DFT results

Compound & Space group & Theory & Result \\
\hline
FeRuWZn & F-43m & r2SCAN meta-GGA & magnitude of the spin contribution to the iron magnetic moment in the presence of SOC 2.31 μ_B; magnitude of the spin contribution to the ruthenium magnetic moment in the presence of SOC 0.39 μ_B \\
Cu3I2O6Se2 & C2/m & r2SCAN+U+rVV10 & magnitude of the spin contribution to the copper magnetic moment in the presence of SOC 0.62 μ_B \\